Calculated properties

| Compound | Case | Functional | Ni···B separation in the additional bonding contact between the reactants [angstrom] | Mayer bond order (MBO) of the additional Ni–B bond linking the reactants | sum of Hirshfeld atomic charges Σq over the fragment from reactant 1 [e] | α minus β electron population on the first reactant's atoms |
|---|---|---|---|---|---|---|
| intermediate of the gas-phase ligand exchange Ni(acac)2 + BH3 → NiH(acac) + BH2OC(CH3)(CHC(CH3)(O)) | triplet, with both the old and the new bonds; acac: acetylacetonate | ωB97X-D3(BJ) | 2.52 | 0.16 | 0.27 | 1.95 |